Simulation summary

Within CCSD(T)//ωB97X-D3(BJ), the gas-phase dissociative ionization e⁻ + Co(NH2)(chd) → Co(NH2)⁺ + chd + 2 e⁻ (chd: 1,3-cyclohexadiene) (remark: not checked against measurements; a ground state's spin is unsure; spin-contaminated) is found to have a reaction threshold energy from thermochemistry at 0 K of 9.46 eV. Within B2GP-PLYP-D3(BJ)//ωB97X-D3(BJ), the gas-phase dissociative electron attachment e⁻ + Sc(NMe2)2(OH) → Sc(NMe2)(OH)⁻ + NMe2 (remark: not checked against measurements) is found to have a reaction threshold energy from thermochemistry at 0 K of 3.15 eV. the gas-phase dissociative ionization e⁻ + Hf(OMe)4(py) → Hf(OMe)3(py) + OCH3⁺ (rearranged) + 2 e⁻ (py: pyridine) was studied in B2GP-PLYP-D3(BJ)//ωB97X-D3(BJ) (remark: not checked against measurements), where its reaction threshold energy from thermochemistry at 0 K equals 11.68 eV. Within ωB97M-V//ωB97X-D3(BJ), the gas-phase ion-pair formation e⁻ + Te(OH)(OtBu) → Te(OtBu)⁺ + OH⁻ + e⁻ (remark: not checked against measurements) is found to have a reaction threshold energy from thermochemistry at 0 K of 9.08 eV. Within ωB97M-V//ωB97X-D3(BJ), the gas-phase dissociative electron attachment e⁻ + BMe2(SiMe3) → BMe2 + SiMe3⁻ (remark: not checked against measurements) is found to have a reaction threshold energy from thermochemistry at 0 K of 2.79 eV. Within ωB97M-V//ωB97X-D3(BJ), dissociative electron attachment to PtF(acetylacetonate) in the gas phase, giving PtF⁻ + the neutral acetylacetonyl radical (acac: acetylacetonato) (remark: not checked against measurements) is found to have a reaction threshold energy from thermochemistry at 0 K of 1.55 eV. Within r2SCAN-D4//ωB97X-D3(BJ), the gas-phase dissociative ionization e⁻ + Nb(O)H(OiPr)2 → Nb(O)H(OiPr) + OiPr⁺ (rearranged) + 2 e⁻ (remark: not checked against measurements) is found to have a reaction threshold energy from thermochemistry at 0 K of 10.53 eV. the reaction MgCl(NiPr2)(g) + e⁻ → MgCl⁺(g) + NiPr2(g) + 2e⁻ was studied in ωB97M-V//ωB97X-D3(BJ) (remark: not checked against measurements), where its reaction threshold energy from thermochemistry at 0 K equals 10.75 eV. Within r2SCAN-D4//ωB97X-D3(BJ), the gas-phase ion-pair formation e⁻ + TeMe(OtBu) → Te(OtBu)⁺ + CH3⁻ + e⁻ (remark: not checked against measurements) is found to have a reaction threshold energy from thermochemistry at 0 K of 9.96 eV. the Cl-loss channel forming NbCl4(NH3)⁻ in DEA to gaseous NbCl5(NH3) was studied in CCSD(T)//ωB97X-D3(BJ) (remark: not checked against measurements; a large triples correction), where its reaction threshold energy from thermochemistry at 0 K equals 0.67 eV. Within PBE0-D3(BJ)//ωB97X-D3(BJ), the gas-phase dissociative ionization e⁻ + SbH2(OtBu) → SbH2 + OtBu⁺ (rearranged) + 2 e⁻ (remark: not checked against measurements) is found to have a reaction threshold energy from thermochemistry at 0 K of 8.49 eV. the gas-phase dissociative ionization e⁻ + MgCp2(OH2) → MgCp(OH2) + Cp⁺ + 2 e⁻ was studied in r2SCAN-D4//ωB97X-D3(BJ) (remark: not checked against measurements), where its reaction threshold energy from thermochemistry at 0 K equals 11.43 eV. Within ωB97M-V//ωB97X-D3(BJ), the gas-phase dissociative electron attachment e⁻ + Pd(OH)(hfac) → Pd(hfac) + OH⁻ (hfac: hexafluoroacetylacetonato) (remark: not checked against measurements) is found to have a reaction threshold energy from thermochemistry at 0 K of 0.53 eV. Within CCSD(T)//ωB97X-D3(BJ), the gas-phase ion-pair formation e⁻ + BMe2(dmp) → BMe(dmp)⁺ + CH3⁻ + e⁻ (dmp: 3-dimethylaminopropyl) (remark: not checked against measurements) is found to have a reaction threshold energy from thermochemistry at 0 K of 8.15 eV. the gas-phase dissociative ionization e⁻ + FeCpCl → FeCl + Cp⁺ + 2 e⁻ was studied in CCSD(T)//ωB97X-D3(BJ) (remark: not checked against measurements; a ground state's spin is unsure), where its reaction threshold energy from thermochemistry at 0 K equals 12.42 eV. Within PBE0-D3(BJ)//ωB97X-D3(BJ), the gas-phase dissociative ionization e⁻ + NiH(dmamp) → Ni(dmamp) + H⁺ + 2 e⁻ (dmamp: 1-dimethylamino-2-methyl-2-propoxo) (remark: not checked against measurements) is found to have a reaction threshold energy from thermochemistry at 0 K of 16.44 eV. the gas-phase ion-pair formation e⁻ + HNsBu2 → CH3CH2CH(CH3)NH⁺ (rearranged) + CH3CHCH2CH3⁻ + e⁻ (parent molecule: di-sec-butylamine) was studied in CCSD(T)//ωB97X-D3(BJ) (remark: not checked against measurements), where its reaction threshold energy from thermochemistry at 0 K equals 8.38 eV. Within PBE0-D3(BJ)//ωB97X-D3(BJ), the gas-phase ion-pair formation e⁻ + PMe2(OiPr) → PMe(OiPr)⁺ + CH3⁻ + e⁻ (remark: not checked against measurements) is found to have a reaction threshold energy from thermochemistry at 0 K of 9.98 eV. the gas-phase dissociative electron attachment e⁻ + Sc(NMe2)2(OH) → Sc(NMe2)2 + OH⁻ was studied in B2GP-PLYP-D3(BJ)//ωB97X-D3(BJ) (remark: not checked against measurements), where its reaction threshold energy from thermochemistry at 0 K equals 3.85 eV. Within r2SCAN-D4//ωB97X-D3(BJ), the gas-phase ion-pair formation e⁻ + LaCl2(NMe2) → LaCl2⁻ + NMe2⁺ (rearranged) + e⁻ (remark: not checked against measurements) is found to have a reaction threshold energy from thermochemistry at 0 K of 8.28 eV. the gas-phase ion-pair formation e⁻ + NbBr5 → NbBr4⁺ + Br⁻ + e⁻ was studied in CCSD(T)//ωB97X-D3(BJ) (remark: not checked against measurements), where its reaction threshold energy from thermochemistry at 0 K equals 6.31 eV. Within PBE0-D3(BJ)//ωB97X-D3(BJ), the gas-phase dissociative ionization e⁻ + MgCl(NEtMe) → MgCl⁺ + NEtMe + 2 e⁻ (remark: not checked against measurements) is found to have a reaction threshold energy from thermochemistry at 0 K of 10.55 eV. the gas-phase dissociative electron attachment e⁻ + SnH3(hmds) → SnH3⁻ + hmds (hmds: bis(trimethylsilyl)amido) was studied in B2GP-PLYP-D3(BJ)//ωB97X-D3(BJ) (remark: not checked against measurements), where its reaction threshold energy from thermochemistry at 0 K equals 1.75 eV. the gas-phase dissociative ionization e⁻ + S(NMe2)2 → S(NMe2)⁺ + NMe2 + 2 e⁻ was studied in CCSD(T)//ωB97X-D3(BJ) (remark: not checked against measurements), where its reaction threshold energy from thermochemistry at 0 K equals 9.74 eV.